DFT results

[DFT-r2SCAN] SiO2 in P3121, α-quartz structure, in compression along [10-10], other stresses relaxed: minimum phonon frequency over q-points commensurate with a small supercell at a compressive strain of 22% (excluding acoustic modes at Γ, imaginary given as negative) = 2.22 THz
[scalar-relativistic MP2] an isolated pair of neutral F and Tl atoms, lowest electronic state found, relative to the separate atoms (remark: not checked against measurements): pair interaction energy at an interatomic distance of 0.6 Å = 630.5 eV, pair interaction energy at an interatomic distance of 0.7 Å = 367.4 eV, pair interaction energy at an interatomic distance of 0.8 Å = 222.1 eV
[binary-encounter-Bethe (BEB) theory on Hartree-Fock orbitals with an ωB97M-V threshold] gaseous SnCl2(NMe3), name: dichloro(trimethylamine)tin (remark: not checked against measurements): maximum total ionisation cross section by electron impact = 20.2 Å², energy of the electron-impact ionisation cross-section maximum = 70 eV
[DFT-PBEsol] zinc-blende GaAs, P incorporated on the Ga sublattice, charge state q = 0 (remark: from a small supercell, whose images affect the defect strongly): P-As bond length (4 nearest As atoms) = 2.48 Å
[rev-vdW-DF2] atomic Al adsorbed on Al/Ni-terminated NiAl(110) precovered with 3.2 I per nm², supercell area of 0.94 nm²: nearest-neighbour Al_ads–Ni_surf distance = 2.37 Å, shortest bond between an Al atom of the adsorbate and an Al atom of the surface = 2.84 Å
[transition-state theory on optB88-vdW//r2SCAN+rVV10] bare Mo(110) surface, reaction GaMe3 → C3H8Ga* + H* (by C-H scission; GaMe3 = trimethylgallium) at a full inhibitor layer of butanethiol (bound by BuSH → C4H9S* + ½ H2; 5.9 per nm²), less one molecule per cell,, supercell area 1.54 nm², p_gas = 10 Pa (remark: not checked against measurements; from a constrained structure, not a true saddle; the top may be a constrained point on the way into the layer; with estimated vibrations): Arrhenius activation energy of the surface reaction starting from the adsorbed state at 250 °C = 1.16 eV, log10 of the surface reaction rate constant relative to the adsorbed state, k in s⁻¹, T = 250 °C = 0.9, log10 γ (γ = reaction probability per collision) at 250 °C = -11.1
[DFT-HSE06] wurtzite GaN in P63mc, interstitial Co, charge +2, spin 3/2, about C3v symmetry, nucleus: Ga with 4 N at 1.94 to 1.98 Å, 3.82 Å from the atom with the most spin, mean of 3 alike (remark: the isotropic part lacks core polarization): ⁶⁹Ga isotropic hyperfine coupling = -0.87 MHz, anisotropic part (A∥ − a_iso)/2 of the ⁶⁹Ga hyperfine interaction = 0.42 MHz
[DFT-r2SCAN] underdense amorphous InGaZnO4 of density 4.75 g/cm³, O atom (bonded to 2 In, 1 Ga and 1 Zn; 3.92 Å from the defect) at interstitial H (charge -1; as a hydroxyl; nearest metals In at 2.5 Å, Zn at 2.6 Å, In at 2.8 Å, Zn at 2.8 Å and Zn at 2.8 Å) (remark: such values missed their lab check; a learned potential made the glass; metals trap two of the electrons, and in HSE06 such forms are almost never as stable as charge +1; includes a lasting rearrangement of the glass): ¹⁷O NMR quadrupolar coupling parameter C_Q = 2.61 MHz, quadrupolar asymmetry = 0.48
[CCSD(T)//ωB97X-D3(BJ)] electron-impact dissociative attachment of P(O)H gas forming PO and H⁻ (remark: not checked against measurements): thermochemical threshold Eth(0 K) = 2.07 eV
[r2SCAN with semicore states] a-InZnO (In:Zn = 1:5), O atom (bonded to 4 Zn at 1.92 to 2.12 Å) (the higher in coupling of 2 such), undefected host, quenched structure no. 1 (remark: such values missed their lab check; a learned potential made the glass): ¹⁷O NMR quadrupolar coupling parameter C_Q = 3.03 MHz
[rev-vdW-DF2] VF5 in Pnma (remark: not checked against measurements; has imaginary modes): ΔGf(200 °C) from V(s) and F2(g, 1 bar), harmonic approximation = -2.452 eV per atom, ΔGf(300 °C) from V(s) and F2(g, 1 bar), harmonic approximation = -2.388 eV per atom, ΔGf(400 °C) from V(s) and F2(g, 1 bar), harmonic approximation = -2.325 eV per atom
[r2SCAN + transition-state theory] H interstitial in amorphous Ga2O3, mean value over samples (remark: a learned potential made the glass; the activation energy is too high, to judge by measurements): log₁₀ D_eff (cm² s⁻¹) at 100 °C, accounting for trapping in charge state -1, with the Fermi level at the conduction-band minimum = -18.7, log₁₀ D_eff (cm² s⁻¹) at 200 °C, accounting for trapping in charge state -1, with the Fermi level at the conduction-band minimum = -15.1, log₁₀ D_eff (cm² s⁻¹) at 300 °C, accounting for trapping in charge state -1, with the Fermi level at the conduction-band minimum = -12.7, log₁₀ D_eff (cm² s⁻¹) at 400 °C, accounting for trapping in charge state -1, with the Fermi level at the conduction-band minimum = -11.1
[LDA on r2SCAN geometries] BAs in F-43m, intrinsic stacking fault (ISF) on (111), normal strain of −3% across the plane (negative = compressive), σ⊥ held at the resulting value and its work included (remark: not checked against measurements): fault energy per unit area = 87.4 mJ/m²
[ωB97M-V//ωB97X-D3(BJ)] gas-phase dissociative ionization e⁻ + IrCp(CO)(NH3) → IrCp(CO)⁺ + NH3 + 2 e⁻ (remark: not checked against measurements): thermochemical threshold Eth(0 K) = 8.40 eV
[B3LYP-D4/C-PCM with no outer waters] aqueous [RuF5(H2O)]²⁻, octahedral, doublet: shortest bond distance d(Ru–F) = 1.999 Å, maximum Ru–F bond length = 2.040 Å, d(Ru–OH2) = 2.152 Å
[r2SCAN+rVV10] ZnEt2 adsorbed on bare RuAl(110), undissociated, 1.00 molecules/nm² (remark: at best metastable, as a reacted form is lower in r2SCAN+rVV10): E_def(surface) = 0.41 eV, adsorbate preparation energy = 0.63 eV, ΔE_int of the deformed adsorbate and slab = -3.13 eV, nonlocal dispersion contribution to the adsorption energy = -0.58 eV
[LAK + defect scattering theory] CuAl2 in I4/mcm, interstitial P (remark: not checked against measurements): orientationally averaged specific residual resistivity (dilute limit) = 10.6 μΩ cm per at.%
[B2GP-PLYP-D3(BJ)//ωB97X-D3(BJ)] gas-phase DI channel e⁻ + SiI3 → 2e⁻ + SiI2⁺ + I (remark: not checked against measurements): thermochemical threshold Eth(0 K) = 10.21 eV
[PBE0-D3(BJ)//ωB97X-D3(BJ)] the gas-phase dissociation GaMe3(PMe3) → GaMe2(PMe3) + CH3 (remark: not checked against measurements): D_0 = 3.13 eV
[r2SCAN on HSE06 geometries] C in Fd-3m, Cu on C's site, charge -1, spin 1, about C2v symmetry, nucleus: Cu with 8 C at 1.76 to 2.49 Å, part of the defect and with the most spin: Voronoi atomic spin population ρ = 0.582 electrons
[ωB97M-V//ωB97X-D3(BJ)] gaseous GaHI2, name: hydridodiiodogallium: gallium 4p content of the orbital containing the added electron in the relaxed negative ion = 35 %, iodine 5p content of the orbital containing the added electron in the relaxed negative ion = 26 %, gallium 4s content of the orbital containing the added electron in the relaxed negative ion = 24 %, hydrogen 1s content of the orbital containing the added electron in the relaxed negative ion = 8 %, fraction of the excess-electron orbital not spanned by the occupied free-atom shells at the anion equilibrium geometry = 7 %, excess-electron orbital RMS radius (optimised anion) = 2.3 Å
[HSE06 on r2SCAN+rVV10 geometries] antiparallel bilayer of WSi2N4 on MoSi2N4 in AbBcBbA BaAcAaB stacking, registry given bottom first, anions in caps, strained to a shared lattice constant a (remark: not checked against measurements): zone-center VBM energy with the top-side vacuum level set to zero = -5.561 eV, VBM weight on layer 1 from the bottom = 3 %, VBM weight on layer 2 from the bottom = 97 %, conduction band minimum at K relative to the top vacuum level = -3.501 eV, CBM weight on layer 1 from the bottom = 100 %, CBM weight on layer 2 from the bottom = 0.00 %
[a collision-limit estimate on ωB97M-V//PBE0-D3(BJ) with Lindemann falloff] gas-phase reaction Al(CH3CH2CH2CH2)(CH3)2 → Al(CH3)2 + CH3CH2CH2CH2 (remark: not checked against measurements): log10(k_max / s⁻¹) at 300 °C in 100 Pa N2, with k_max an upper bound on the rate constant = -11.0
[ωB97X-D3(BJ)] the gas-phase reaction NH3 + cyclo[OSiH2OSiH2OSiH2OSiH2] → NH2SiH2OSiH2OSiH2OSiH2OH, second reactant: a molecular model of a siloxane ring of four Si; surface modeled: silica: bond length r(H–N) (reactant 1, reacting bond) = 1.01 Å, first-reactant Mayer bond order for the H–N bond that undergoes reaction = 1.00, r(Si-O) for the reacting bond of reactant 2 = 1.63 Å, Mayer bond order (MBO) of the reactive Si–O bond in the second reactant = 1.12, second reactant's Hirshfeld charge on the reaction-site silicon atom = 0.5 e